Computed values

Compound & Space group & System & Theory & Remark & Result \\
\hline
huntite-type SmFe3(BO3)4(10-11) surface & - & O termination above O and B, from the bulk band edges & r²SCAN+U & 4f levels left out & ionisation energy 7.08 eV \\
hexagonal RbMgF3 & P63/mmc & F-site vacancy, site multiplicity 6, Wyckoff letter h, frac. coords 0.52 0.04 0.25 & r²SCAN with HSE06 band edges & further charges may be stable & full width at half maximum of the emission band at 300 K for hole capture at charge 0 0.78 eV \\
Sc3SbO7(001) surface & C2221 & Sc2O3 termination above 2 O, from the bulk band edges & HSE06 & - & ionisation energy 5.95 eV \\
barium strontium tungsten oxide (Ba2SrWO6) & C2/m & Ba on the Sr site & r²SCAN with HSE06 band edges & further charges may be stable & number of unpaired spins in charge state +2 0.00; number of unpaired spins in charge state +1 1; number of unpaired spins in charge state 0 0.00 \\